{"formula": "α-Ga2O3", "case": "substitutional Si on the Ga site, charge +1, defect conc. 1E20 cm-3, w/o free-carrier scattering", "xc": "PBEsol (partly with r2SCAN force constants) + T-matrix and Boltzmann transport", "remark": "the same calculation in r2SCAN missed its lab check on dopants that give free carriers", "mean phonon-defect scattering rate from the mass change alone (1.5 THz) [ns⁻¹]": 0.094, "mean phonon-defect scattering rate from the mass change alone (2 THz) [ns⁻¹]": 0.30, "mean phonon-defect scattering rate from the mass change alone (3 THz) [ns⁻¹]": 1.8, "mean phonon-defect scattering rate from the mass change alone (4 THz) [ns⁻¹]": 9.1, "mean phonon-defect scattering rate from the mass change alone (6 THz) [ns⁻¹]": 32, "mean phonon-defect scattering rate from the mass change alone (8 THz) [ns⁻¹]": 39}
{"formula": "zinc-blende BAs", "case": "substitutional H on the As site, charge q = 0, with off-site relaxation of H, n_def = 1×10²⁰ cm⁻³", "xc": "r2SCAN + T-matrix and Boltzmann transport", "remark": "this method missed its lab check", "mean phonon-defect scattering rate from the mass change alone (1.5 THz) [ns⁻¹]": 0.20, "mean phonon-defect scattering rate from the mass change alone (2 THz) [ns⁻¹]": 0.59, "mean phonon-defect scattering rate from the mass change alone (3 THz) [ns⁻¹]": 2.7, "mean phonon-defect scattering rate from the mass change alone (4 THz) [ns⁻¹]": 8.3, "mean phonon-defect scattering rate from the mass change alone (6 THz) [ns⁻¹]": 40, "mean phonon-defect scattering rate from the mass change alone (8 THz) [ns⁻¹]": 65}
{"formula": "AlN", "case": "substitutional P on the Al site, neutral defects at 1e20 cm⁻³", "xc": "PBEsol (partly with r2SCAN force constants) + T-matrix and Boltzmann transport", "remark": "the same calculation in r2SCAN missed its lab check", "mean phonon-defect scattering rate from the mass change alone (2 THz) [ns⁻¹]": 0.0030, "mean phonon-defect scattering rate from the mass change alone (3 THz) [ns⁻¹]": 0.016, "mean phonon-defect scattering rate from the mass change alone (4 THz) [ns⁻¹]": 0.057, "mean phonon-defect scattering rate from the mass change alone (6 THz) [ns⁻¹]": 0.50, "mean phonon-defect scattering rate from the mass change alone (8 THz) [ns⁻¹]": 2.2, "mean phonon-defect scattering rate from the mass change alone (12 THz) [ns⁻¹]": 2.6}
{"formula": "ZnInGaO4", "sg": "#160", "case": "substitutional N on the O site, 1 × 10²⁰ cm⁻³ defects of charge -1 on oxygen sites surrounded by 3 Ga and 1 Zn, ordered structural model, phonon scattering by carriers ignored", "xc": "r2SCAN + T-matrix and Boltzmann transport", "remark": "this method missed its lab check on dopants that give free carriers; the real, disordered material conducts heat much less well", "mean phonon-defect scattering rate from the mass change alone (0.5 THz) [ns⁻¹]": 4.6e-06, "mean phonon-defect scattering rate from the mass change alone (1 THz) [ns⁻¹]": 7e-05, "mean phonon-defect scattering rate from the mass change alone (1.5 THz) [ns⁻¹]": 0.00035, "mean phonon-defect scattering rate from the mass change alone (2 THz) [ns⁻¹]": 0.00095, "mean phonon-defect scattering rate from the mass change alone (3 THz) [ns⁻¹]": 0.0047, "mean phonon-defect scattering rate from the mass change alone (4 THz) [ns⁻¹]": 0.011}
{"formula": "4H-SiC", "sg": "#186", "case": "substitutional Co on the C site, 4H, [Co_C(k)] = 1×10²⁰ cm⁻³, q = -1, Co atom relaxed off-site, akin to an interstitial–vacancy complex, electron–phonon scattering not included", "xc": "PBEsol (partly with r2SCAN force constants) + T-matrix and Boltzmann transport", "remark": "the same calculation in r2SCAN missed its lab check on dopants that give free carriers; from a small supercell, whose images affect the defect strongly", "mean phonon-defect scattering rate from the mass change alone (2 THz) [ns⁻¹]": 0.26, "mean phonon-defect scattering rate from the mass change alone (3 THz) [ns⁻¹]": 1.6, "mean phonon-defect scattering rate from the mass change alone (4 THz) [ns⁻¹]": 7.0, "mean phonon-defect scattering rate from the mass change alone (6 THz) [ns⁻¹]": 100, "mean phonon-defect scattering rate from the mass change alone (8 THz) [ns⁻¹]": 93, "mean phonon-defect scattering rate from the mass change alone (12 THz) [ns⁻¹]": 50}
{"formula": "rutile SnO2", "sg": "P42/mnm", "case": "Sb on Sn's site, charge +1, no free-carrier scattering, 1e20 defects/cm³", "xc": "HSE06 (partly with r2SCAN force constants) + T-matrix and Boltzmann transport", "remark": "the same calculation in r2SCAN missed its lab check on dopants that give free carriers", "mean phonon-defect scattering rate from the mass change alone (1.5 THz) [ns⁻¹]": 0.00057, "mean phonon-defect scattering rate from the mass change alone (2 THz) [ns⁻¹]": 0.0022, "mean phonon-defect scattering rate from the mass change alone (3 THz) [ns⁻¹]": 0.021, "mean phonon-defect scattering rate from the mass change alone (4 THz) [ns⁻¹]": 0.098, "mean phonon-defect scattering rate from the mass change alone (6 THz) [ns⁻¹]": 0.099, "mean phonon-defect scattering rate from the mass change alone (8 THz) [ns⁻¹]": 0.055}
{"formula": "GaP", "case": "substitutional Si on the P site, charge -1, defect conc. 1E20 cm-3, w/o free-carrier scattering", "xc": "HSE06 (partly with r2SCAN force constants) + T-matrix and Boltzmann transport", "remark": "the same calculation in r2SCAN missed its lab check on dopants that give free carriers", "mean phonon-defect scattering rate from the mass change alone (0.5 THz) [ns⁻¹]": 1.5e-05, "mean phonon-defect scattering rate from the mass change alone (1 THz) [ns⁻¹]": 0.00026, "mean phonon-defect scattering rate from the mass change alone (1.5 THz) [ns⁻¹]": 0.0015, "mean phonon-defect scattering rate from the mass change alone (2 THz) [ns⁻¹]": 0.0060, "mean phonon-defect scattering rate from the mass change alone (3 THz) [ns⁻¹]": 0.061}
{"formula": "Si", "case": "Cr substitutional, defect conc. 1E20/cm³, zero charge, 2 unpaired e⁻", "xc": "HSE06 (partly with r2SCAN force constants) + T-matrix and Boltzmann transport", "remark": "the same calculation in r2SCAN missed its lab check; leaves out scattering by the defect's spin or reorientation; from a small supercell, whose images affect the defect strongly", "mean phonon-defect scattering rate from the mass change alone (1 THz) [ns⁻¹]": 0.020, "mean phonon-defect scattering rate from the mass change alone (1.5 THz) [ns⁻¹]": 0.11, "mean phonon-defect scattering rate from the mass change alone (2 THz) [ns⁻¹]": 0.43, "mean phonon-defect scattering rate from the mass change alone (3 THz) [ns⁻¹]": 5.3, "mean phonon-defect scattering rate from the mass change alone (4 THz) [ns⁻¹]": 31, "mean phonon-defect scattering rate from the mass change alone (6 THz) [ns⁻¹]": 20}
{"formula": "C", "sg": "#227", "case": "Y substitutional, charge -1, defect conc. 1E20 cm-3, w/o free-carrier scattering", "xc": "HSE06 (partly with r2SCAN force constants) + T-matrix and Boltzmann transport", "remark": "the same calculation in r2SCAN missed its lab check on dopants that give free carriers; from a small supercell, whose images affect the defect strongly", "mean phonon-defect scattering rate from the mass change alone (4 THz) [ns⁻¹]": 2.5, "mean phonon-defect scattering rate from the mass change alone (6 THz) [ns⁻¹]": 26, "mean phonon-defect scattering rate from the mass change alone (8 THz) [ns⁻¹]": 350, "mean phonon-defect scattering rate from the mass change alone (12 THz) [ns⁻¹]": 170, "mean phonon-defect scattering rate from the mass change alone (16 THz) [ns⁻¹]": 69, "mean phonon-defect scattering rate from the mass change alone (24 THz) [ns⁻¹]": 75}
{"formula": "rutile GeO2", "sg": "P42/mnm", "case": "Ga on Ge's site, charge -1, no free-carrier scattering, 1e20 defects/cm³", "xc": "r2SCAN + T-matrix and Boltzmann transport", "remark": "this method missed its lab check on dopants that give free carriers", "mean phonon-defect scattering rate from the mass change alone (1.5 THz) [ns⁻¹]": 0.00025, "mean phonon-defect scattering rate from the mass change alone (2 THz) [ns⁻¹]": 0.00083, "mean phonon-defect scattering rate from the mass change alone (3 THz) [ns⁻¹]": 0.0051, "mean phonon-defect scattering rate from the mass change alone (4 THz) [ns⁻¹]": 0.027, "mean phonon-defect scattering rate from the mass change alone (6 THz) [ns⁻¹]": 0.28, "mean phonon-defect scattering rate from the mass change alone (8 THz) [ns⁻¹]": 0.23}
{"formula": "ZnO", "case": "substitutional In on the Zn site, charge +1, defect conc. 1E20 cm-3, w/o free-carrier scattering", "xc": "HSE06 (partly with r2SCAN force constants) + T-matrix and Boltzmann transport", "remark": "the same calculation in r2SCAN missed its lab check on dopants that give free carriers; the longest shear waves are probably too slow", "mean phonon-defect scattering rate from the mass change alone (0.5 THz) [ns⁻¹]": 0.0064, "mean phonon-defect scattering rate from the mass change alone (1 THz) [ns⁻¹]": 0.11}
{"formula": "AlAs", "case": "substitutional La on the Al site, neutral defects at 1e20 cm⁻³", "xc": "HSE06 (partly with r2SCAN force constants) + T-matrix and Boltzmann transport", "remark": "the same calculation in r2SCAN missed its lab check; from a small supercell, whose images affect the defect strongly", "mean phonon-defect scattering rate from the mass change alone (0.5 THz) [ns⁻¹]": 0.038, "mean phonon-defect scattering rate from the mass change alone (1 THz) [ns⁻¹]": 0.86, "mean phonon-defect scattering rate from the mass change alone (1.5 THz) [ns⁻¹]": 9.4, "mean phonon-defect scattering rate from the mass change alone (2 THz) [ns⁻¹]": 100, "mean phonon-defect scattering rate from the mass change alone (3 THz) [ns⁻¹]": 44, "mean phonon-defect scattering rate from the mass change alone (4 THz) [ns⁻¹]": 34}